Calculated properties

Q: What does EV93 give for orthorhombic C₄H₁₀N₂O₄ (P2₁2₁2₁) (-1.5% biaxial strain in the (001) plane) (remark: doubtful)?
A: The hole mass (harmonic mean over directions) is 5.369 m_e.

Task: estimate the r2SCAN meta-GGA result for tetragonal Al₂SbBi (P-4m2) (on the lattice of Ga2SbBi).
Answer: bulk modulus 53 GPa